When a (11-20)-oriented surface of Na6 Si1 Te1 in P-6m2 (t_film = 10.6 Å) is calculated with DFT-LDA, the ionization energy is 2.71 eV.

When a (11-20)-oriented surface of Hg1 N2 Sn1 in R3m (t_film = 5.4 Å) is calculated with DFT (PBE), the ionization energy is 5.02 eV.

We ran DFT-LDA on a (11-20)-oriented surface of Cd2 S3 Se2 Zn3 in R3m (t_film = 7.9 Å) and found that its ionization energy is 6.18 eV.

When a (100)-oriented surface of tetragonal ZrO2 (t_film = 10.8 Å) is calculated with DFT (PBEsol), the ionization energy is 5.82 eV.

We ran DFT (PBEsol) on the (11-20) surface of TiSiC2 in R3m (9.5 Å film) and found that its ionization energy is 4.29 eV.

When a (010)-oriented surface of As1 In4 P2 Sb1 in Cm (t_film = 4.3 Å) is calculated with DFT (PBE), the ionization energy is 5.02 eV.

When SiO2 (amorphous) is measured, the ionisation energy is 9.4 eV. We ran r2SCAN+D4 on a (001)-oriented surface of α-cristobalite SiO2 in P43212 (t_film = 8.8 Å) and found that its ionization energy is 8.41 eV.

We ran DFT (PBE) on a (11-20)-oriented surface of As1 Ga3 P1 Sb1 in P3m1 (t_film = 8.2 Å) and found that its ionization energy is 4.87 eV.

When a neutral Se-on-Te antisite defect (Se_Te) in a sheet of Bi2 Se2 Te1 (simulation box of 35 atoms) is calculated with DFT (PBE), the ionization energy is 5.94 eV.

In the lab, O2 Sn1 (P42/mnm) shows an ionisation energy of 8.6 eV. When a (0001)-oriented surface of O2 Sn1 in P3221 (t_film = 10.4 Å) is calculated with LAK, the ionization energy is 7.67 eV.

We ran DFT (PBEsol) on a (110)-oriented surface of Al2 N3 Y1 in Cmc21 (t_film = 5.0 Å) and found that its ionization energy is 3.51 eV.

We ran vdW-DF-C09 on a 2D slab of FeOCl-type TiNBr (2-layer slab) and found that its ionization energy is 6.09 eV.

We ran HSEsol on the (11-20) surface of InGaSb2 in P3m1 (9.1 Å film) and found that its ionization energy is 5.20 eV.

We ran DFT (PBEsol) on the (110) surface of 3C-SiC in F-43m (6.2 Å film, hydrogen-capped) and found that its ionization energy is 5.15 eV.

We ran DFT (PBEsol) on the (11-20) surface of MgSiO3 in R3c (7.3 Å film) and found that its ionization energy is 6.82 eV.

When a neutral S vacancy (V_S) in a sheet of Ga4 S1 Se3 (simulation box of 32 atoms) is calculated with r2SCAN meta-GGA (remark: doubtful), the ionization energy is 5.76 eV.

Experiment gives S1 Zn1 (phase not stated) an ionisation energy of 7.5 eV (photothreshold). When a (001)-oriented surface of S1 Zn1 in P42/mnm (t_film = 15.2 Å) is calculated with HSE06@PBE, the ionization energy is 6.85 eV.

When a (11-20)-oriented surface of Ca1 Cl1 H1 in P63/mmc (t_film = 7.7 Å) is calculated with PBE+D3(BJ), the ionization energy is 5.05 eV.

When a (11-20)-oriented surface of Cd1 Ge1 N2 in R3m (t_film = 10.0 Å) is calculated with DFT-LDA, the ionization energy is 5.43 eV.

When a (110)-oriented surface of Br1 Rb1 in Pm-3m (t_film = 11.2 Å) is calculated with HSE06@PBE, the ionization energy is 6.05 eV.

We ran PBE+rVV10L on a (11-20)-oriented surface of wurtzite AlP (t_film = 3.9 Å) and found that its ionization energy is 5.99 eV.

When a (100)-oriented surface of As2 Ga3 P1 in Imm2 (t_film = 4.0 Å) is calculated with revPBE, the ionization energy is 5.17 eV.

We ran DFT (PBE) on a (010)-oriented surface of Al1 B1 N2 in Pmc21 (t_film = 20.1 Å) and found that its ionization energy is 5.28 eV.

When a 2D slab of Ga1 In1 Se2 in P-3m1 (3-layer slab) is calculated with revPBE+D3(BJ) (remark: doubtful), the ionization energy is 5.29 eV.

We ran DFT (PBE) on a neutral Mo-on-S antisite defect (Mo_S) in a sheet of Mo1 S2 (simulation box of 36 atoms) (remark: doubtful) and found that its ionization energy is 4.77 eV.

When the (11-20) surface of Al3B2P2As3 in R3m (7.5 Å film) is calculated with DFT (PBE), the ionization energy is 5.22 eV.

As measured, Al1 N1 (P63mc) has an ionisation energy of 9.5 eV (air-exposed epitaxial film, unchanged after sputter and anneal, synchrotron ARUPS). We ran r2SCAN meta-GGA on a (001)-oriented surface of Al1 N1 in Fm-3m (t_film = 14.2 Å) and found that its ionization energy is 4.89 eV.

We ran HSE06@PBE on a (100)-oriented surface of Ge1 Si3 in C2/m (19.0 Å layer with hydrogen surface passivation) and found that its ionization energy is 4.94 eV.

When a sheet of MnPtS4 in P2/m (2 layers) is calculated with DFT (PBE), the ionization energy is 5.77 eV.

We ran HSE06@PBE on a (11-20)-oriented surface of Mg1 S1 Se1 Sn1 in R3m (t_film = 5.9 Å) and found that its ionization energy is 5.22 eV.

We ran r2SCAN meta-GGA on a (11-20)-oriented surface of Pb2 S1 Se1 in R-3m (t_film = 8.5 Å) and found that its ionization energy is 4.81 eV.

We ran DFT (PBEsol) on a thin film exposing the (100) face of O3 Y2 (~11 Å thick) and found that its ionization energy is 5.20 eV.